Simulation summary

When ordered Mg0.75Hg0.25 (I4/mmm) is calculated with DFT (r2SCAN), the width of the hyperbolic range of photon energy is 0.00 eV, the chroma C* is 1, the lightness L* is 94, the redness a* is 0.00, the yellowness b* is 0.00 and the least plasma energy over polarisations is 7.91 eV.
We ran DFT (r2SCAN) on Na11Hg2Cd2 (P-3m1) and found that its width of the hyperbolic range of photon energy is 0.00 eV, its chroma C* is 6, its lightness L* is 92, its redness a* is -2, its yellowness b* is 6 and its least plasma energy over polarisations is 3.62 eV.
When CaW2B6 (Immm) is calculated with DFT (r2SCAN), the width of the hyperbolic range of photon energy is 0.00 eV, the chroma C* is 5, the lightness L* is 73, the redness a* is 0.00, the yellowness b* is 5 and the least plasma energy over polarisations is 4.11 eV.
When CaMgAg2 (Fm-3m) is calculated with DFT (r2SCAN), the width of the hyperbolic range of photon energy is 0.00 eV, the chroma C* is 3, the lightness L* is 95, the redness a* is 0.00, the yellowness b* is 3 and the least plasma energy over polarisations is 6.57 eV.
When YThSb2Te2 (P4mm) is calculated with r2SCAN+rVV10, the width of the hyperbolic range of photon energy is 0.92 eV, the chroma C* is 8, the lightness L* is 66, the redness a* is 2, the yellowness b* is -8 and the least plasma energy over polarisations is 0.78 eV.
When Ca2Rh5B4 (Fmmm) is calculated with DFT (r2SCAN), the width of the hyperbolic range of photon energy is 0.00 eV, the chroma C* is 5, the lightness L* is 75, the redness a* is 1, the yellowness b* is 5 and the least plasma energy over polarisations is 3.27 eV.
When BaMg2Si2 (I4/mmm) is calculated with DFT (r2SCAN), the width of the hyperbolic range of photon energy is 0.00 eV, the chroma C* is 1, the lightness L* is 74, the redness a* is 1, the yellowness b* is -1 and the least plasma energy over polarisations is 1.69 eV.
When ordered Ba1.5Ca0.5Pt (R3m) is calculated with DFT (r2SCAN), the width of the hyperbolic range of photon energy is 0.00 eV, the chroma C* is 25, the lightness L* is 69, the redness a* is -8, the yellowness b* is 24 and the least plasma energy over polarisations is 2.12 eV.
When BaBiSb2 (P4/mmm) is calculated with r2SCAN+rVV10, the width of the hyperbolic range of photon energy is 0.00 eV, the chroma C* is 7, the lightness L* is 89, the redness a* is 2, the yellowness b* is 7 and the least plasma energy over polarisations is 6.20 eV.
We ran DFT (r2SCAN) on Nb2Te (P4/nmm) and found that its width of the hyperbolic range of photon energy is 0.00 eV, its chroma C* is 6, its lightness L* is 76, its redness a* is 3, its yellowness b* is 6 and its least plasma energy over polarisations is 1.37 eV.
When CaMg4Hg (Cmcm) is calculated with DFT (r2SCAN), the width of the hyperbolic range of photon energy is 0.00 eV, the chroma C* is 2, the lightness L* is 89, the redness a* is 1, the yellowness b* is -2 and the least plasma energy over polarisations is 4.31 eV.
We ran DFT (r2SCAN) on TiRhGa (F-43m) and found that its width of the hyperbolic range of photon energy is 0.00 eV, its chroma C* is 10, its lightness L* is 79, its redness a* is 1, its yellowness b* is 9 and its least plasma energy over polarisations is 3.90 eV.
We ran r2SCAN+rVV10 on 211 MAX phase Lu2SnC and found that its width of the hyperbolic range of photon energy is 0.61 eV, its chroma C* is 6, its lightness L* is 78, its redness a* is 1, its yellowness b* is 5 and its least plasma energy over polarisations is 1.47 eV.
We ran DFT (r2SCAN) on K2Li7Au (Amm2) and found that its width of the hyperbolic range of photon energy is 0.00 eV, its chroma C* is 4, its lightness L* is 92, its redness a* is 3, its yellowness b* is 2 and its least plasma energy over polarisations is 2.74 eV.
We ran r2SCAN+rVV10 on SrPt2Ge2 (P4/nmm) and found that its width of the hyperbolic range of photon energy is 0.00 eV, its chroma C* is 14, its lightness L* is 82, its redness a* is 1, its yellowness b* is 14 and its least plasma energy over polarisations is 2.83 eV.
When Mg2ZnTe (Fm-3m) is calculated with r2SCAN+rVV10, the width of the hyperbolic range of photon energy is 0.00 eV, the chroma C* is 3, the lightness L* is 89, the redness a* is 3, the yellowness b* is 0.00 and the least plasma energy over polarisations is 4.73 eV.
When pyrite-type PtSb2 (Pa-3) is calculated with DFT (r2SCAN), the width of the hyperbolic range of photon energy is 0.00 eV, the chroma C* is 2, the lightness L* is 81, the redness a* is -1, the yellowness b* is -1 and the share of sunlight that a flat surface absorbs is 45 %.
When PdAs (Pm-3m) is calculated with DFT (r2SCAN), the width of the hyperbolic range of photon energy is 0.00 eV, the chroma C* is 8, the lightness L* is 76, the redness a* is 6, the yellowness b* is 6 and the least plasma energy over polarisations is 8.19 eV.
We ran DFT (r2SCAN) on BiPo (P-3m1) and found that its width of the hyperbolic range of photon energy is 0.00 eV, its chroma C* is 2, its lightness L* is 91, its redness a* is -1, its yellowness b* is -1 and its share of sunlight that a flat surface absorbs is 29 %.
We ran DFT (r2SCAN) on MoPt2 (Immm) and found that its width of the hyperbolic range of photon energy is 0.02 eV, its chroma C* is 3, its lightness L* is 83, its redness a* is 1, its yellowness b* is -3 and its least plasma energy over polarisations is 4.39 eV.
When Ca5Pb3 (P63/mcm) is calculated with DFT (r2SCAN), the width of the hyperbolic range of photon energy is 0.00 eV, the chroma C* is 4, the lightness L* is 73, the redness a* is -2, the yellowness b* is -3 and the least plasma energy over polarisations is 1.26 eV.
When LuPtSi (Pnma) is calculated with DFT (r2SCAN), the width of the hyperbolic range of photon energy is 0.00 eV, the chroma C* is 5, the lightness L* is 72, the redness a* is -2, the yellowness b* is 4 and the least plasma energy over polarisations is 3.51 eV.
When LuBe13 (Fm-3c) is calculated with DFT (r2SCAN), the width of the hyperbolic range of photon energy is 0.00 eV, the chroma C* is 4, the lightness L* is 75, the redness a* is -1, the yellowness b* is 4 and the least plasma energy over polarisations is 4.27 eV.
When Li2AlB4 (R-3m) is calculated with DFT (r2SCAN), the width of the hyperbolic range of photon energy is 1.18 eV, the chroma C* is 12, the lightness L* is 70, the redness a* is 7, the yellowness b* is 11 and the least plasma energy over polarisations is 2.17 eV.